Calculated properties

the Bethe-Salpeter equation (on r2SCAN's bands) predicts that cubic Cl6NaRb2Sc (Fm-3m) has a total oscillator strength per unit volume of the lowest-energy bright exciton of 1.58 per nm³, an exciton singlet–triplet splitting of 126.7 meV, a f_osc (first bright exciton, optimal polarization) of 1.6 per nm³, a BSE binding energy of the lowest singlet exciton of 1.958 eV and a first bright exciton energy above S1 of 445 meV.

an independent-particle absorption spectrum (r2SCAN+rVV10, shifted to HSE06's gap) predicts that tetragonal AgAlP4Sn2 (I-4) has a theoretical maximum solar cell efficiency for a film 100 nm thick of 20.3 %, a birefringence at 589 nm of 0.168, an index of refraction at 589 nm of 4.08 and a theoretical offset of the absorption edge above Eg of 0.10 eV.

r²SCAN predicts that orthorhombic HoO3Sc (Pnma) has a compression modulus of 182 GPa.

Boltzmann equation in PET-MAD, on a structure that the potential relaxed and DFT didn't gives monoclinic O4Rb2SnZn (Pc) (temperature: 300) a mean ratio of phonon linewidth to phonon frequency at 300 K from the Boltzmann equation with MLIP force constants of 10.5 %.

r²SCAN gives tetragonal Ge16Ir4La3 (I4/mmm) a heat of formation of -0.44 eV atom⁻¹.

vdW-DF3-opt2 predicts that orthorhombic AgAsK2 (Cmcm) has a volumetric mass density of 3.72 g cm⁻³ and an energy above the convex hull of competing phases of -42 meV per atom.

PBE gives hexagonal AlMg2 (P-62m) a net magnetic moment μ of 0.00 μB/atom.

r2SCAN+rVV10 gives trigonal BaBiIn (P-3m1) a volumetric mass density of 6.86 g cm⁻³, an energy above the convex hull of competing phases of 55 meV per atom, a cohesive energy of 3.23 eV atom⁻¹ and a total density of states (TDOS) at EF of 0.02 per eV per atom.